Calculated properties

compound & symmetry & theory & B0 [GPa] \\
\hline
CClF3 & R3m & r2SCAN+rVV10 & 9 \\